First-principles data

[PET-OMat-S+D3(BJ) (machine-learned potential)] BiSb₃Se₂Te₄ (R3m): shear modulus (Hill average) = 19.13 GPa, Young's modulus (Hill average) = 48.32 GPa, Poisson's ratio (Hill average) = 0.263
[DFT (PBEsol)] Cd₂InGa₃O₈ (R3̄m): shear modulus (Hill average) = 53.99 GPa, Young's modulus (Hill average) = 145.6 GPa, elastic constant C11 = 235.8 GPa, elastic constant C12 = 114.0 GPa, elastic constant C13 = 112.8 GPa
[DFT-LDA] La2Se3 (R-3m): shear modulus (Hill average) = 10.22 GPa, Young's modulus (Hill average) = 27.40 GPa, elastic constant C11 = 73.72 GPa, elastic constant C12 = 24.59 GPa, elastic constant C13 = 14.82 GPa
[PET-OMat-S (machine-learned potential)] HfSiGe₂ (Pm) (remark: doubtful): shear modulus (Hill average) = 27.31 GPa, Young's modulus (Hill average) = 73.95 GPa, Poisson's ratio (Hill average) = 0.354, longitudinal speed of sound in a polycrystal = 4.168 km/s, transverse speed of sound in a polycrystal = 1.982 km/s, elastic Debye temperature = 240.5 K